Within transition-state theory on HSE06-D3(BJ)//r2SCAN+rVV10, the reaction MoCl5 → MoCl4* + Cl* at a full inhibitor layer of bis(dimethylamino)dimethylsilane (bound by SiMe2(NMe2)2 + H* → SiC4H12N* + C2H7N; 1.7 per nm²) on amorphous HfO2 surface with an OH density of 6.7 nm⁻² (1.19 nm² supercell, gas pressure 10 Pa) (remark: not checked against measurements; a higher saddle may lie on the way; a surface atom is drawn up, over an unknown barrier; an unconfirmed saddle; its electronic state is in doubt; one patch of a glass that a learned potential made; the product can fall back, so it assumes a further step that takes 1 s; with estimated vibrations) is found to have a log10 of the site-normalized net reaction rate in s⁻¹ at 250 °C, with competing channels neglected of 2.9, a log10 of the site-normalized net reaction rate in s⁻¹ at 400 °C, with competing channels neglected of 2.0 and a log10 of the site-normalized net reaction rate in s⁻¹ at 550 °C, with competing channels neglected of 1.1.
Within LDA, SnS-type monolayer SnS (-2% equibiaxial strain, relaxation seeded with a polar structure) (remark: not checked against measurements; it has no polar well) is found to have a lattice constant along the armchair direction of 3.947 Å, a lattice period along the zigzag axis of 3.921 Å, a vertical centre-to-centre distance between the highest and lowest atoms of 3.06 Å, a polar displacement of the metal atoms along the armchair direction of -0.001 Å, an armchair 2D stress σac (positive = tensile) of -0.60 N/m and a 2D stress in the zigzag direction (tensile positive) of -0.77 N/m.